Relaxed structures from a DFT study of MoBr2 adsorbed on Mo/Si-terminated tetragonal MoSi2(110)

They can include metastable forms and reference structures, such as a clean host or a free molecule. Learned potentials proposed many of the starting structures, and made any amorphous part.

A slab (Br2Mo29Si56), relaxed in rev-vdW-DF2 with the first 42 atoms held:
87
Lattice="12.0174 0 0 -6.0044 10.4182 0 0 0 22.5" pbc="T T F"
Si 10.746 0.245 6
Mo 8.155 0.744 6
Si 5.564 1.243 6
Si 3.021 1.733 6
Mo 0.43 2.232 6
Si 9.857 2.732 6
Si 7.314 3.222 6
Mo 4.723 3.721 6
Si 2.132 4.22 6
Si -0.411 4.71 6
Mo -3.002 5.209 6
Si 6.424 5.708 6
Si 3.881 6.198 6
Mo 1.29 6.697 6
Si -1.301 7.197 6
Si -3.844 7.686 6
Mo 5.583 8.186 6
Si 2.992 8.685 6
Si 0.449 9.175 6
Mo -2.142 9.674 6
Si -4.733 10.173 6
Mo 0 0 8.274
Si 9.426 0.499 8.274
Si 6.884 0.989 8.274
Mo 4.293 1.488 8.274
Si 1.702 1.988 8.274
Si -0.841 2.477 8.274
Mo 8.585 2.977 8.274
Si 5.994 3.476 8.274
Si 3.451 3.966 8.274
Mo 0.86 4.465 8.274
Si -1.731 4.964 8.274
Si 7.744 5.454 8.274
Mo 5.153 5.953 8.274
Si 2.562 6.452 8.274
Si 0.019 6.942 8.274
Mo -2.572 7.441 8.274
Si 6.854 7.941 8.274
Si 4.312 8.431 8.274
Mo 1.721 8.93 8.274
Si -0.871 9.429 8.274
Si -3.413 9.919 8.274
Mo 0.435 2.226 10.518
Mo 4.72 3.718 10.517
Mo -3.002 5.208 10.495
Mo 1.294 6.703 10.521
Mo 5.578 8.189 10.505
Si 10.741 0.244 10.569
Mo 8.151 0.739 10.555
Si 5.569 1.241 10.606
Si 3.025 1.736 10.555
Si 9.866 2.737 10.556
Si 7.312 3.23 10.556
Si 2.135 4.221 10.56
Si -0.413 4.705 10.561
Si 6.424 5.716 10.557
Si 3.877 6.199 10.559
Si -1.303 7.186 10.561
Si -3.853 7.68 10.553
Si 2.99 8.687 10.576
Si 0.444 9.178 10.614
Mo -2.14 9.687 10.554
Si -4.735 10.168 10.563
Mo 8.609 3.031 12.696
Mo 0.872 4.461 12.707
Mo 5.14 5.951 12.708
Mo -2.613 7.393 12.698
Mo 6.015 10.412 12.711
Si 9.469 0.541 12.844
Mo 4.3 1.48 12.812
Si 1.692 1.991 12.81
Si -0.807 2.483 12.828
Si 5.993 3.547 12.807
Si 3.465 3.969 12.807
Si -1.74 4.979 12.81
Si 7.75 5.441 12.8
Si 2.549 6.462 12.815
Si 0.039 6.874 12.82
Si 6.815 7.937 12.812
Si 4.321 8.412 12.805
Mo 1.707 8.91 12.796
Si -3.455 9.865 12.825
Si 7.036 1.139 12.93
Si -0.955 9.219 12.891
Mo 5.73 0.208 14.638
Br 1.553 9.059 15.48
Br 3.934 1.717 15.572

A slab (Br2Mo29Si56, net moment 0.6 μB), relaxed in rev-vdW-DF2 with the first 42 atoms held:
87
Lattice="12.0174 0 0 -6.0044 10.4182 0 0 0 22.5" pbc="T T F"
Si 10.746 0.245 6
Mo 8.155 0.744 6
Si 5.564 1.243 6
Si 3.021 1.733 6
Mo 0.43 2.232 6
Si 9.857 2.732 6
Si 7.314 3.222 6
Mo 4.723 3.721 6
Si 2.132 4.22 6
Si -0.411 4.71 6
Mo -3.002 5.209 6
Si 6.424 5.708 6
Si 3.881 6.198 6
Mo 1.29 6.697 6
Si -1.301 7.197 6
Si -3.844 7.686 6
Mo 5.583 8.186 6
Si 2.992 8.685 6
Si 0.449 9.175 6
Mo -2.142 9.674 6
Si -4.733 10.173 6
Mo 0 0 8.274
Si 9.426 0.499 8.274
Si 6.884 0.989 8.274
Mo 4.293 1.488 8.274
Si 1.702 1.988 8.274
Si -0.841 2.477 8.274
Mo 8.585 2.977 8.274
Si 5.994 3.476 8.274
Si 3.451 3.966 8.274
Mo 0.86 4.465 8.274
Si -1.731 4.964 8.274
Si 7.744 5.454 8.274
Mo 5.153 5.953 8.274
Si 2.562 6.452 8.274
Si 0.019 6.942 8.274
Mo -2.572 7.441 8.274
Si 6.854 7.941 8.274
Si 4.312 8.431 8.274
Mo 1.721 8.93 8.274
Si -0.871 9.429 8.274
Si -3.413 9.919 8.274
Mo 8.157 0.747 10.514
Mo 0.434 2.23 10.51
Mo 4.721 3.72 10.509
Mo 1.292 6.699 10.509
Mo 5.579 8.188 10.51
Mo -2.144 9.671 10.513
Si 10.742 0.247 10.562
Si 5.569 1.244 10.559
Si 3.019 1.733 10.563
Si 9.855 2.735 10.591
Si 7.315 3.225 10.593
Si 2.143 4.217 10.56
Si -0.408 4.709 10.562
Mo -3.002 5.209 10.572
Si 6.421 5.709 10.562
Si 3.87 6.201 10.56
Si -1.302 7.193 10.593
Si -3.842 7.683 10.591
Si 2.994 8.685 10.563
Si 0.444 9.174 10.559
Si -4.729 10.171 10.562
Mo 0 0 12.707
Mo 4.292 1.472 12.703
Mo 0.878 4.458 12.699
Mo 5.134 5.96 12.699
Mo 1.721 8.946 12.703
Si 9.399 0.49 12.802
Si 6.907 0.966 12.806
Si 1.687 1.987 12.826
Si -0.778 2.45 12.814
Mo 8.581 2.958 12.809
Si 5.922 3.47 12.818
Si 3.478 3.958 12.838
Si 2.535 6.46 12.838
Si 0.092 6.948 12.819
Mo -2.568 7.46 12.809
Si 6.791 7.968 12.814
Si 4.326 8.431 12.826
Si -0.894 9.452 12.806
Si -3.387 9.928 12.802
Si -1.622 4.944 12.891
Si 7.635 5.474 12.894
Mo -3.001 5.207 14.808
Br 8.589 2.85 15.529
Br -2.58 7.565 15.528

A slab (Br2Mo29Si56), relaxed in rev-vdW-DF2 with the first 42 atoms held:
87
Lattice="12.0174 0 0 -6.0044 10.4182 0 0 0 22.5" pbc="T T F"
Si 10.746 0.245 6
Mo 8.155 0.744 6
Si 5.564 1.243 6
Si 3.021 1.733 6
Mo 0.43 2.232 6
Si 9.857 2.732 6
Si 7.314 3.222 6
Mo 4.723 3.721 6
Si 2.132 4.22 6
Si -0.411 4.71 6
Mo -3.002 5.209 6
Si 6.424 5.708 6
Si 3.881 6.198 6
Mo 1.29 6.697 6
Si -1.301 7.197 6
Si -3.844 7.686 6
Mo 5.583 8.186 6
Si 2.992 8.685 6
Si 0.449 9.175 6
Mo -2.142 9.674 6
Si -4.733 10.173 6
Mo 0 0 8.274
Si 9.426 0.499 8.274
Si 6.884 0.989 8.274
Mo 4.293 1.488 8.274
Si 1.702 1.988 8.274
Si -0.841 2.477 8.274
Mo 8.585 2.977 8.274
Si 5.994 3.476 8.274
Si 3.451 3.966 8.274
Mo 0.86 4.465 8.274
Si -1.731 4.964 8.274
Si 7.744 5.454 8.274
Mo 5.153 5.953 8.274
Si 2.562 6.452 8.274
Si 0.019 6.942 8.274
Mo -2.572 7.441 8.274
Si 6.854 7.941 8.274
Si 4.312 8.431 8.274
Mo 1.721 8.93 8.274
Si -0.871 9.429 8.274
Si -3.413 9.919 8.274
Mo 4.654 3.732 10.449
Mo 8.159 0.746 10.541
Mo 0.429 2.228 10.528
Si 7.403 3.205 10.463
Mo -3.002 5.207 10.546
Mo 1.294 6.698 10.521
Mo 5.585 8.165 10.538
Mo -2.135 9.698 10.544
Si 10.749 0.233 10.581
Si 5.576 1.217 10.594
Si 3.012 1.732 10.586
Si 9.892 2.722 10.576
Si 2.107 4.223 10.561
Si -0.415 4.718 10.575
Si 6.445 5.731 10.595
Si 3.873 6.201 10.584
Si -1.297 7.204 10.573
Si -3.834 7.695 10.581
Si 3.001 8.683 10.575
Si 0.456 9.169 10.585
Si -4.731 10.17 10.578
Si 5.988 3.476 12.311
Mo 0.851 4.462 12.725
Mo -2.554 7.466 12.728
Mo 1.749 8.92 12.729
Mo 6.018 10.401 12.73
Mo 4.349 1.551 12.822
Si 1.667 1.979 12.849
Mo 8.519 2.99 12.763
Si 3.389 3.97 12.81
Mo 5.179 5.877 12.817
Si 2.542 6.455 12.845
Si 0.059 6.938 12.836
Si 6.854 7.957 12.846
Si 4.356 8.388 12.843
Si -0.868 9.421 12.85
Si 9.434 0.51 12.852
Si -0.834 2.475 12.858
Si -1.748 4.969 12.855
Si -3.359 9.935 12.854
Si 6.966 0.929 12.983
Si 7.839 5.491 13.002
Mo 6.476 3.412 14.441
Br 4.775 1.767 15.534
Br 5.491 5.567 15.53
